Computed values

Compound & System & Theory & Remark & Result \\
\hline
Pca2₁ ZrO2 with 6.25% Cd on cation sites, compensated by vacancies on 3.12% of O sites & 0 GPa, one Zr30Cd2O62 quasirandom supercell, spatially uniform +P to −P switching, cross-plane oxygen motion through Pbcm & r²SCAN+rVV10 & - & mean distance moved by the anions relative to the cations 0.691 Å; anion effective charge Z_eff averaged over its displacement -1.99 e \\
baddeleyite-type hafnium(IV) oxide & B replacing Hf, net spin moment: 2 μB for charge +1, 1 μB for charge 0 & HSE06 + one-dimensional multiphonon theory & it has rearranged away from the named sites; the same atoms are lower as another defect; the carrier changes its orbital on the way; the host also self-traps holes; from an extrapolated curve; near or past the s-wave limit, so it only shows fast capture; such values missed their lab check badly, and real capture can be far faster & hole trapping cross-section at 300 K, direct multiphonon mechanism, trap charge 0 before capture 3.7e-16 cm²; hole trapping cross-section at 150 K, direct multiphonon mechanism, trap charge 0 before capture 9e-17 cm²; hole trapping cross-section at 450 K, direct multiphonon mechanism, trap charge 0 before capture 7.2e-16 cm²; hole trapping coefficient at 300 K via direct multiphonon emission, trap charge state 0 prior to capture 2.4e-09 cm³/s; Ea(σp) near 300 K, q = 0 before capture 0.05 eV \\